First-principles data

SiH2Cl* on Si-terminated tetragonal WSi2(112) precovered with 9.6 Si*/nm², 1.24 nm² cell by rev-vdW-DF2 (remark: this method missed its lab check on clean surfaces; the surface itself rearranges) => E_f [SiH4(g)/HCl(g)/H2(g) reference] -1.70 eV, change in adsorbate binding energy from the clean surface (positive = weakened, negative = strengthened) 0.00 eV
a shorted capacitor of wurtzite Ga0.67Sc0.33N (0001) between Zr-ended ZrN(111) electrodes, 8 cation planes thick, ordered alloy with zigzag chains of the rarer cation, rock-salt ZrN strained to fit the film, single domain, planes counted from the interface that the polarization points away from by r²SCAN+rVV10 (remark: not checked against measurements; an interface reacted) => out-of-plane component of the cation–anion relative polar displacement for cation layer 7 0.65 Å, out-of-plane component of the cation–anion relative polar displacement for cation layer 8 -1.95 Å
antipolar orthorhombic (Pbca) Hf0.5Zr0.5O2 with Tb on 18.8% of the cation sites and compensating vacancies on 4.69% of the O sites, stress-free, one quasi-random Hf13Zr13Tb6O61 cell by r²SCAN+rVV10 (remark: the antipolar phase is strongly distorted; a more distorted form of the stress-free antipolar phase is lower) => V per cation 34.41 Å^3
bilayer of WSiGeN4 (N-Si-N-W-N-Ge-N from the bottom) on MoSi2N4 in AbBcBbA BcCaCcB stacking, sites lettered from the bottom, anions in capitals, strained to a common lattice by HSE06 on r²SCAN+rVV10 geometries (remark: not checked against measurements) => calculated energy band gap 1.95 eV
single In atom adsorbed on Nb(110) by r²SCAN+rVV10 (remark: this method missed its lab check on metal adatoms) => adatom adsorption energy E_ads (gas-phase atom as zero, negative if bound) -3.014 eV
2H-MoS2 (space group P63/mmc), F_S center, net spin 0 μB at charge +1 and 1 μB at charge 0 by DD-r²SCAN => ΔQ (+1/0) 2.29 amu^½ Å, peak atomic displacement for the +1/0 charge-state pair 0.30 Å
pyridine adsorbed on bare α-Al2O3(1-102), coverage 0.82 per nm², intact by r²SCAN+rVV10 => ΔE_ads (negative means binding) -1.81 eV
surface reaction SiH2Cl2* → SiH2Cl* + Cl* on the (110) face of CsCl-type RuSi with mixed Ru–Si termination and 16.5 preadsorbed Ru per nm², 0.97 nm² cell by harmonic transition-state theory on optB88-vdW//rev-vdW-DF2 (remark: the same calculation in rev-vdW-DF2 missed its lab check on clean surfaces' barriers; the program warned about an electronic state; an adsorbed state may be short-lived; it may split as it lands; the surface itself rearranges; a lower path, on which other bonds change too, may exist; the path may rise further; only an estimate, as no saddle converged) => log₁₀ of the forward rate constant k_f (s⁻¹) at 200 °C 8.1, log₁₀ of the forward rate constant k_f (s⁻¹) at 300 °C 8.9, log₁₀ of the forward rate constant k_f (s⁻¹) at 400 °C 9.6
4H-SiC (space group P63mc), Pd on Si's site, 4H polytype, charge 0, spin 1, on the hexagonal site of Si, about Cs symmetry, nucleus: Si with 4 C at 1.85 to 1.90 Å, 3.11 Å from the atom with the most spin, mean of 2 alike by DD-PBE0 on HSE06 geometries (remark: the ground state is unsure; the isotropic part lacks core polarization) => isotropic ²⁹Si hyperfine parameter A_iso 7.31 MHz, anisotropic HF interaction constant b for ²⁹Si (defined by A∥ = a + 2b) -0.17 MHz
Ti2AlN (space group P63/mmc), F trapped at a vacancy of Al, F next to 3 Ti by r2SCAN meta-GGA => minimum F-Ti distance 2.06 Å, F–vacancy distance (vacancy on the nearest ideal Al site) 1.14 Å
Br-substituted hydroxylated rutile SnO2(110) (4.7 terminal and 4.7 bridge-bonded OH per nm², 4.7 OH per nm² replaced by Br), 1.29 nm² cell by r²SCAN+rVV10 (remark: sensitive to the slab's thickness) => mean atoms-in-molecules (AIM) charge by Bader partitioning for added Br with Sn coordination number 1 -0.52 e, average Br–Sn distance for added Br with 1 bonded Sn neighbours 2.553 Å
amorphous 1:1:4 indium-gallium-zinc oxide, O atom (bonded to 1 Ga and 2 Zn at 1.85 to 1.91 Å), defect-free, quenched sample 6 by r²SCAN with semicore states (remark: such values missed their lab check; a learned potential made the glass) => ¹⁷O quadrupolar coupling constant C_Q 4.77 MHz
Hf(CH3)2Cp2 adsorbed on Si-terminated HfSi(210) (axes b < c < a) by r²SCAN+rVV10//rev-vdW-DF2 (remark: the same calculation in rev-vdW-DF2 missed its lab check on binding energies) => harmonic ΔG_ads at 200 °C, 10 Pa 0.01 eV, harmonic ΔG_ads at 300 °C, 10 Pa 0.30 eV, harmonic ΔG_ads at 400 °C, 10 Pa 0.58 eV
S_N at a two-Si-backed N dangling-bond site near the Si3N4/Si(001) interface, 0.4 Å into the amorphous Si3N4 from interface 1 by HISS (remark: one site in one model; one charge is only metastable; the glass itself may hold the carrier; its depth differs with its charge; the same calculation in HSE06 missed its lab check) => (+2/0) charge transition level above the Si VBM -0.89 eV
hydrolysis TS of the Al-N bond in the AlN cluster model AlCl2(H2O)-NH2, solvated in water, 3 further explicit waters, in pure water, hydrolysis; at this point: Al-N breaks by B3LYP-D4/C-PCM => Al(central)–N(leaving) bond length 2.951 Å, magnitude of the unstable-mode frequency 166 cm-1
β-Ga2O3 (space group C2/m), Ti on Ga's site next to Zn on Ga's site, in its lowest form at each charge by HSE06 hybrid DFT (remark: the supercell may bias an open shell's anisotropy; not checked against measurements) => variation in defect formation energy with Fermi level at the top of the valence band, charge state -1, isotropic volume change of -1.5% 109 meV, variation in defect formation energy with Fermi level at the top of the valence band, charge state -1, isotropic volume change of +1.5% -109 meV, formation energy at -2% (001) biaxial strain relative to the unstrained crystal, charge state -1, Fermi level at the valence band maximum 191 meV, change in defect formation energy at -1% strain under uniaxial stress along [100], charge state -1, Fermi level at the VBM 19 meV, change in defect formation energy at +1% strain under uniaxial stress along [100], charge state -1, Fermi level at the VBM -21 meV
Al3Ru2 (space group I4/mmm), Hf diffusion by exchange with a vacancy, starting from Hf on Ru's site and a vacancy of Ru, whose lowest pair has Hf moved to Al's site by PBEsol on r²SCAN geometries (remark: not checked against measurements; an upper bound; activation energies built on it missed their lab check) => in-plane migration barrier, (001) plane 3.16 eV, upper bound on the 3D migration barrier 6.85 eV, maximum saddle-point energy of the dopant-moving jumps, with the lowest dopant–vacancy pair as zero 1.74 eV
β-phase ZrF4(100) with a single added ZrF4 unit, reaction Zr(OH)* + 3 F* → ZrF3(OH)(g) at the added Zr atom (originally bonded to 6 F), 1.54 nm² cell by HSE06-D3(BJ)//r²SCAN+rVV10 (remark: not checked against measurements) => desorption energy of the etching product 1.79 eV
zincblende GaP, O_P center, charge +1, C3v symmetry, local vibrational mode: the highest of 2 found about its light atoms, 2-fold degenerate by r2SCAN meta-GGA (remark: may lie within the host's longitudinal optical band) => harmonic vibrational wavenumber 414 cm-1, harmonic wavenumber for a supercell of 64 lattice sites with single-k-point sampling 411 cm-1
shorted MFM stack of HfN(110)/o-Hf0.5Zr0.5O2(001) (Pca21)/HfN(110), 8 cation planes thick, ordered alloy, rock-salt HfN strained to fit the film, abrupt single-domain model, polarization counted from cubic fluorite by r²SCAN+rVV10 (remark: not checked against measurements) => electrode ε_2 (lower principal value, matched to film, tensile +) -5.1 %, highest eigenvalue of the in-plane strain tensor of the electrode matched to the film (tension positive) -3.4 %
zero-bias MIM junction of FE HfO2(001) (Pca2_1) with Mo(110) on both sides, 8 cation planes thick, bcc Mo strained to fit the film, abrupt single-domain model, polarization counted from cubic fluorite, with 1/2 N added for each outermost cation at its top interface, polarized toward the top interface by PBEsol with a finer k-mesh on r²SCAN+rVV10 geometries (remark: the same calculation in HSE06 missed its lab check) => electron Schottky barrier height with polarization pointing away from the interface 1.63 eV, n-type Schottky barrier with polarisation pointing towards the interface 1.60 eV, hole barrier Φ_h at the interface with negative bound polarization charge 2.74 eV, hole barrier height for polarization directed toward the interface 2.77 eV
(001) facet of monoclinic-phase HfO2, fluorinated to 7.6 bridging F per nm², surface Hf atom (bonded to 4 O and 2 F, and to F of the adsorbate; 1.1 Å below the adsorbate-free surface's top heavy atom) beside reacted hexafluoroacetylacetone (enol) (split into C5HF6O2 (on Hf) and H (on O)), coverage 0.95 per nm² by HSE06 ΔSCF on r²SCAN+rVV10 geometries (remark: its lab check passed, but had no case like this; one of several forms of this termination; the surface is metastable, as it has a lower form; other products may be lower; less sure for a transition metal in a compound) => Hf 4f7/2 binding energy shift relative to the substrate peak 0.18 eV
zinc blende Al0.75Sc0.25N with C on 4.17% of the anion sites and O on 4.17% of the anion sites, stress-free, one quasi-random Al36Sc12C2N44O2 cell by HSE06 on r²SCAN+rVV10 geometries (remark: this method missed its lab check) => calculated energy band gap (counting any defect levels) 3.11 eV
diffusion of the pair of substitutional S and a vacancy on Al sites along the Σ5 (310)[001] symmetric tilt grain boundary in θ-CuAl2 by RPBE (remark: not checked against measurements; a path might leave an antisite behind) => migration barrier E_m, [1-30] direction 2.09 eV, excess migration barrier over bulk for the easiest direction 0.46 eV, migration barrier in the easiest direction minus the bulk's, plus the segregation energy -0.95 eV